Computed values

PBE run on rhombohedral RhCo [R-3m], (11-20) slab, thickness t = 7.9 Å finished: average nearest-neighbour interatomic distance = 2.483 angstrom, film thickness measured between the outermost atomic centers = 6.512 angstrom, minimum nearest-neighbour distance = 2.399 angstrom
PBE run on ScAlAs2 [R-3m], (11-20) surface, 5.7 Å film finished: average nearest-neighbour interatomic distance = 2.612 angstrom, film thickness measured between the outermost atomic centers = 3.983 angstrom, minimum nearest-neighbour distance = 2.555 angstrom
PBE run on chalcopyrite CuInSe2, (110) slab, thickness t = 6.2 Å finished: average nearest-neighbour interatomic distance = 2.440 angstrom, film thickness measured between the outermost atomic centers = 4.587 angstrom, minimum nearest-neighbour distance = 2.364 angstrom
r2SCAN run on monoclinic Ag2Ni3Sn2 [Cm], (010) slab, thickness t = 4.0 Å finished: average nearest-neighbour interatomic distance = 2.451 angstrom, film thickness measured between the outermost atomic centers = 2.799 angstrom, minimum nearest-neighbour distance = 2.329 angstrom
PBEsol run on L10 NiFe [P4/mmm], (101) surface, 12.1 Å film finished: average nearest-neighbour interatomic distance = 2.447 angstrom, film thickness measured between the outermost atomic centers = 10.08 angstrom, minimum nearest-neighbour distance = 2.433 angstrom
PBEsol run on In2Bi [P-6m2], (11-20) surface, 13.6 Å film finished: average nearest-neighbour interatomic distance = 3.147 angstrom, film thickness measured between the outermost atomic centers = 11.13 angstrom, minimum nearest-neighbour distance = 3.038 angstrom
r2SCAN run on rock-salt ZrN [Fm-3m], (001) surface, 20.5 Å film finished: average nearest-neighbour interatomic distance = 2.254 angstrom, film thickness measured between the outermost atomic centers = 18.43 angstrom, minimum nearest-neighbour distance = 2.143 angstrom
PBE run on Ca2PdCd, (010) film, about 8 Å thick (on the ordered crystal's own axes), with Sr for the outermost Ca finished: average nearest-neighbour interatomic distance = 2.884 angstrom, out-of-plane distance between the outermost atoms = 6.837 angstrom, shortest interatomic distance between a substituted site and the remainder of the film = 2.947 angstrom
PBEsol run on ZrSiTe [P4/nmm], (100) surface, 3.7 Å film finished: average nearest-neighbour interatomic distance = 2.651 angstrom, film thickness measured between the outermost atomic centers = 3.526 angstrom, minimum nearest-neighbour distance = 2.316 angstrom
r2SCAN run on orthorhombic Sc2Pt3Si2 [Pbam], (010) slab, thickness t = 13.0 Å finished: average nearest-neighbour interatomic distance = 2.533 angstrom, film thickness measured between the outermost atomic centers = 11.45 angstrom, minimum nearest-neighbour distance = 2.373 angstrom
PBEsol run on orthorhombic PtInSn [Pmmn], (010) slab, thickness t = 6.8 Å finished: average nearest-neighbour interatomic distance = 2.721 angstrom, film thickness measured between the outermost atomic centers = 4.840 angstrom, minimum nearest-neighbour distance = 2.651 angstrom
PBE run on monoclinic PdNiGe2 [P21/m], (010) slab, thickness t = 5.3 Å finished: average nearest-neighbour interatomic distance = 2.371 angstrom, film thickness measured between the outermost atomic centers = 3.481 angstrom, minimum nearest-neighbour distance = 2.307 angstrom
PBEsol run on tetragonal LaPd2Ge2 [I4/mmm], (100) slab, thickness t = 8.7 Å finished: average nearest-neighbour interatomic distance = 2.599 angstrom, film thickness measured between the outermost atomic centers = 6.852 angstrom, minimum nearest-neighbour distance = 2.462 angstrom
r2SCAN run on tetragonal SrAuSi3 [I4mm], (100) slab, thickness t = 4.4 Å finished: average nearest-neighbour interatomic distance = 2.654 angstrom, film thickness measured between the outermost atomic centers = 2.645 angstrom, minimum nearest-neighbour distance = 2.464 angstrom
r2SCAN run on MgS2 [R-3m], (11-20) surface, 10.0 Å film finished: average nearest-neighbour interatomic distance = 2.233 angstrom, film thickness measured between the outermost atomic centers = 7.944 angstrom, minimum nearest-neighbour distance = 2.078 angstrom
LDA run on rhombohedral YTaC2 [R-3m], (11-20) slab, thickness t = 9.7 Å finished: average nearest-neighbour interatomic distance = 2.158 angstrom, film thickness measured between the outermost atomic centers = 8.366 angstrom, minimum nearest-neighbour distance = 2.028 angstrom